Computed values

formula; space group; system; method; remark; result
Ge3≡Ge• dangling bond near the SiO2/Ge(001) interface; -; 0.7 Å into the Ge from interface 1, total charge 0, reaction: Ge• + HF → Ge-F + H; RPBE; "one path at one site in one model; an end point may not be fully relaxed; not checked against measurements"; energy of the separated products relative to the separated reactants 1.68 eV
ordered Hf0.5Zr0.5O2; Pc; O_i–Si_Hf, polar orthorhombic phase, Hf and Zr in alternate (001) planes, charge +2, at a 4-fold site of O, C1 symmetry, local vibrational mode: the highest of 5, mainly a stretch of O-O; HSE06 at r2SCAN's lattice; its lab check passed, but had no case like this; ω_harm 1034 cm-1
(101) face of fluorinated anatase TiO2 (terminal F: 5.2 per nm², bridging F: 5.2 per nm²) after 1.7 O per nm² were each replaced by 2 F atoms; -; removal of one surface atom as TiF4(g), 1.16 nm^2 surface supercell; r2SCAN+rVV10; "not checked against measurements; a rebuilt layer, which a real surface needn't reach; an upper bound"; energy of removal at the most favourable site found, using surface ligands where any are needed 1.54 eV
β-Si3N4(0001) with 6.0 NH2 and 6.0 NH per nm²; -; "reaction N-Ta(NH2)2(NMe2)2* + NH3 → N-Ta(NH2)3(NMe2)* + HNMe2 (co-reactant's ligand exchange; following N-H* + Ta(NMe2)5 → N-Ta(NMe2)4* + HNMe2 and then N-Ta(NMe2)4* + NH3 → N-Ta(NH2)(NMe2)3* + HNMe2 and then N-Ta(NH2)(NMe2)3* + NH3 → N-Ta(NH2)2(NMe2)2* + HNMe2; the grafted Ta is bonded to one NH of the surface), 1.50 nm² cell"; HSE06-D3(BJ)//r2SCAN+rVV10; -; "computed pre-reaction bandgap of the thin slab with surface states included 4.14 eV; E_HOMO − E_vac of the slab before the reaction step -4.94 eV; E_LUMO of the slab vs. vacuum (before the step) -0.80 eV; computed band gap Eg of the thin slab with surface states at the transition-state geometry 4.13 eV; computed electronic gap of the thin slab model with its surface states following the reaction and release of any volatile product 4.03 eV; vacuum-aligned highest occupied eigenvalue of the slab in the final state without any gas-phase product -4.89 eV"
an antiparallel bilayer of MgCl2 on SnS2 in AbC AcB stacking; -; sites lettered from the bottom, anions in capitals, strained to a common lattice; r2SCAN+rVV10; not checked against measurements; "interlayer distance between facing atomic planes 3.149 angstrom; electrostatic potential step Δφ across the slab (vacuum above minus below) 81.3 mV; interlayer shear mode of rigid layers 18.5 cm-1; LB mode frequency (rigid-layer approximation) 37.2 cm-1; net electron gain of the top layer from the bottom layer -2.31 ×10¹² cm⁻²"
dissociation of adsorbed Ir(CH2CHCH2)3 into adsorbed Ir(CH2CHCH2)2(CH2CCH2) and H on H-precovered Ir(211) (5.5 H atoms per nm²); -; cell cross-section 1.82 nm^2; optB88-vdW//rev-vdW-DF2; "the same calculation in rev-vdW-DF2 missed its lab check on clean surfaces' barriers; any barrier to entering the layer is left out"; energy of the activated complex relative to the reactant in the gas phase -2.71 eV
adsorbate-free MgO(100); -; one impact of a neutral 35 eV Ar atom, at normal incidence, aiming point 0.1 Å from the highest-lying atom (O), impact line 0.09 Å from top O and 0.10 Å from Mg 2.1 Å deeper than the top, slab temperature 0 K, depths taken below the host's highest atom, negative above it; r2SCAN molecular dynamics; "the total energy wasn't well conserved; one trajectory, not a mean"; "projectile's kinetic energy 48.2 fs into the simulation 0.54 eV; projectile's kinetic energy 78.8 fs into the simulation 1.32 eV; projectile's kinetic energy 99.1 fs into the simulation 2.49 eV; projectile's kinetic energy 116.6 fs into the simulation 4.32 eV; projectile's kinetic energy 142.9 fs into the simulation 5.38 eV; projectile's kinetic energy 155.7 fs into the simulation 5.38 eV"
monoclinic HfO2; P21/c; Nb on Hf's site next to Sr on Hf's site, charge -2, spin 1/2, about C1 symmetry, nucleus: Sr with 7 O at 2.29 to 2.47 Å, part of the defect, 3.31 Å from the atom with the most spin; DD-PBE0 on HSE06 geometries; -; "⁸⁷Sr quadrupolar coupling constant CQ 40.2 MHz; Voronoi spin population of the atom 0.000 electrons"
interstitial O near the interface of Al2O3 on GaN(0001); -; 5.1 Å into the amorphous Al2O3 from interface 2, the N face, (000-1), of GaN against Al2O3, bonded to 2 Al + 1 O at charge 0, bonded to 3 Al at charge -2, Fermi level at the VBM of GaN, against O2 molecules; r²SCAN; "one site in one model; the defect moves or rebonds away from this site; its depth differs with its charge; not checked against measurements"; ΔEf, charge state -1 1.17 eV
amorphous In-Ga-Zn oxide (In:Ga:Zn = 1:1:2); -; "interstitial H (charge 0; as H on metal; nearest metals Zn at 1.8 Å, Zn at 1.8 Å, Ga at 2.5 Å, Zn at 2.9 Å and Zn at 3.0 Å)"; HSE06; "not checked against measurements; a learned potential made the glass; the structure isn't a minimum in HSE06"; energy above the mean of the adjacent charge states, positive if this form is never stable, only the hydride counted at -1 2.40 eV
amorphous HfO2 on amorphous InGa3Zn2O8; -; "O vacancy with added 2 H (charge +4; 6.2 Å into the amorphous InGa3Zn2O8 from the interface; nearest its centre are O at 1.4 Å, H at 1.6 Å and H at 2.2 Å) in a stack"; PBEsol on HSE06 geometries; "atoms' shifts narrowly missed their lab check; one small model of the interface; includes a wider rearrangement of the stack; atoms move off their sites; the passivant doesn't stay bonded at the defect"; "initial-state O 1s core-electron binding energy shift (ΔCEBE) induced by the defect on one atom lying 2.9 Å from its centre, the lower in value of 2 classes at that radius 0.63 eV; initial-state ΔBE(O 1s) due to the defect (single atom, higher ΔBE of 2 site types 2.9 Å from defect center) 1.29 eV; defect-induced initial-state Zn 2p CLS of a single atom at 3.0 Å from the centre of the defect 0.57 eV; defect-induced initial-state O 1s CLS of a single atom at 3.0 Å from the centre of the defect 0.74 eV; defect-induced initial-state In 3d CLS of a single atom at 3.0 Å from the centre of the defect 0.75 eV; defect-induced initial-state O 1s CLS of a single atom at 3.2 Å from the centre of the defect 1.70 eV"
Er-doped polar orthorhombic Hf0.5Zr0.5O2 (Pca2₁) with Er on 6.25% of cation sites and charge-compensating vacancies on 1.56% of O sites; -; biaxially strained (-2%) (111) film, single Hf15Zr15Er2O63 SQS, coherent polarization reversal through the tetragonal structure; r²SCAN; not checked against measurements; "ferroelectric switching barrier 42.7 meV per formula unit; energy of the switched state referenced to the as-built state, dopants staying on the same sites 17.8 meV per formula unit; ferroelectric polarization Ps along c, half of the total reversal 2P_s 50.5 μC/cm2"